DFT results

Task: estimate the r²SCAN result for Li4TaO4 (I4/m).
Answer: mass density 4.77 g/cm³, E_compound − E_competing phases 105 meV atom⁻¹, energy of cohesion 5.22 eV/atom and total DOS at the Fermi energy 0.03 per eV per atom

Task: estimate the r²SCAN result for zinc blende ZnSe.
Answer: mass density 5.27 g/cm³, E_compound − E_competing phases -527 meV atom⁻¹ and energy of cohesion 2.85 eV/atom
Experiment gives it a density of 5.27 g/cm³ (Irtran 4) and a cohesive energy of 2.58 eV per atom (printed per chemical bond, four bonds per atom pair).

Task: estimate the r²SCAN result for tetragonal NaSr₂ (P4/nmm).
Answer: mass density 2.19 g/cm³, E_compound − E_competing phases 11 meV atom⁻¹, energy of cohesion 1.55 eV/atom and total DOS at the Fermi energy 0.75 per eV per atom

Task: estimate the r²SCAN result for tetragonal ordered ZnTe₀.₂₅Se₀.₇₅ (I4̄2m).
Answer: mass density 5.39 g/cm³, E_compound − E_competing phases 15 meV atom⁻¹ and energy of cohesion 2.73 eV/atom

Task: estimate the r²SCAN result for tetragonal ordered ZnSe₀.₂S₀.₈ (I4̄m2).
Answer: mass density 4.40 g/cm³, E_compound − E_competing phases 6 meV atom⁻¹ and energy of cohesion 3.12 eV/atom

Q: What does r2SCAN+rVV10 give for monoclinic zirconium triselenide (P2₁/m)?
A: The mass density is 5.64 g/cm³, the E_compound − E_competing phases is -61 meV atom⁻¹ and the energy of cohesion is 4.75 eV/atom.

Task: estimate the r2SCAN+rVV10 result for orthorhombic AsCl₃F₆HOP (Pnma).
Answer: mass density 2.68 g/cm³, E_compound − E_competing phases 80 meV atom⁻¹ and energy of cohesion 3.47 eV/atom

Q: What does r2SCAN+rVV10 give for Bi14O16(SO2)(SO4)4 (C2)?
A: The mass density is 7.67 g/cm³, the E_compound − E_competing phases is 41 meV atom⁻¹ and the energy of cohesion is 4.24 eV/atom.

Q: What does r²SCAN give for orthorhombic HfPbS₃ (Pnma)?
A: The mass density is 6.59 g/cm³, the E_compound − E_competing phases is -14 meV atom⁻¹ and the energy of cohesion is 4.97 eV/atom.
In experiments on it, the density is 6.84 g/cm³ (orthorhombic, X-ray density).

Task: estimate the r²SCAN result for pseudocubic Si3P4 (P-43m).
Answer: mass density 2.63 g/cm³, E_compound − E_competing phases 31 meV atom⁻¹ and energy of cohesion 4.08 eV/atom

Task: estimate the r²SCAN result for cubic BaRh₂ (Fd3̄m).
Answer: mass density 9.39 g/cm³, energy of cohesion 4.46 eV/atom and total DOS at the Fermi energy 0.805 per eV per atom

Task: estimate the rev-vdW-DF2 result for ScTe5 (Cmcm).
Answer: mass density 5.72 g/cm³, E_compound − E_competing phases 54 meV atom⁻¹ and total DOS at the Fermi energy 0.29 per eV per atom

Q: What does r²SCAN give for orthorhombic AlNbNi (Imma)?
A: The mass density is 7.06 g/cm³, the E_compound − E_competing phases is -14 meV atom⁻¹, the energy of cohesion is 5.39 eV/atom and the total DOS at the Fermi energy is 0.53 per eV per atom.

Q: What does r2SCAN+rVV10 give for tetragonal CuRbTe (P4/nmm)?
A: The mass density is 5.36 g/cm³, the E_compound − E_competing phases is 96 meV atom⁻¹ and the energy of cohesion is 3.08 eV/atom.

Task: estimate the r²SCAN result for rhombohedral Cd₄MnS₅ (R3m).
Answer: mass density 4.49 g/cm³, E_compound − E_competing phases 13 meV atom⁻¹ and energy of cohesion 3.09 eV/atom

Q: What does r²SCAN give for orthorhombic CuN₂Ti₄ (Cmcm)?
A: The mass density is 5.60 g/cm³, the E_compound − E_competing phases is 0 meV atom⁻¹, the energy of cohesion is 5.85 eV/atom and the total DOS at the Fermi energy is 0.49 per eV per atom.

Q: What does r2SCAN+rVV10 give for monoclinic AsSe₂ (C2)?
A: The mass density is 4.87 g/cm³, the E_compound − E_competing phases is 15 meV atom⁻¹ and the energy of cohesion is 2.92 eV/atom.

Q: What does r²SCAN give for orthorhombic B₆Nb₂Ta₃ (Cmmm)?
A: The mass density is 11.19 g/cm³, the E_compound − E_competing phases is 11 meV atom⁻¹, the energy of cohesion is 7.56 eV/atom and the total DOS at the Fermi energy is 0.24 per eV per atom.

Q: What does r²SCAN give for BaSi (Cmcm)?
A: The mass density is 4.34 g/cm³, the E_compound − E_competing phases is -30 meV atom⁻¹, the energy of cohesion is 3.88 eV/atom and the total DOS at the Fermi energy is 0.24 per eV per atom.
As measured, BaSi (Cmcm) has a density of 4.433 g/cm³ (X-ray).

Q: What does r²SCAN give for rhombohedral Fe₇Mn₆ (R3̄m)?
A: The mass density is 7.17 g/cm³, the E_compound − E_competing phases is 35 meV atom⁻¹, the energy of cohesion is 3.97 eV/atom and the total DOS at the Fermi energy is 0.52 per eV per atom.

Q: What does r²SCAN give for rhombohedral Co₃MnSi₄ (R3)?
A: The mass density is 6.61 g/cm³, the E_compound − E_competing phases is 32 meV atom⁻¹, the energy of cohesion is 4.93 eV/atom and the total DOS at the Fermi energy is 0.07 per eV per atom.

Task: estimate the r²SCAN result for orthorhombic CFO₂Rb (Pnma).
Answer: mass density 2.76 g/cm³, E_compound − E_competing phases 7 meV atom⁻¹ and energy of cohesion 4.94 eV/atom

Task: estimate the r²SCAN result for orthorhombic IrZr (Cmcm).
Answer: mass density 12.86 g/cm³, E_compound − E_competing phases -124 meV atom⁻¹, energy of cohesion 7.38 eV/atom and total DOS at the Fermi energy 0.33 per eV per atom

Task: estimate the r2SCAN+rVV10 result for CaAgSb (P63/mmc).
Answer: mass density 5.91 g/cm³, energy of cohesion 3.51 eV/atom and total DOS at the Fermi energy 0.021 per eV per atom